[PET-OMat-S (machine-learned potential)] Pu2Pt2Ga [P4/mbm] (remark: not the ground state): bulk modulus B = 96 GPa
[r²SCAN] Rh3Co2 [Cmmm] (remark: doubtful): bulk modulus B = 226 GPa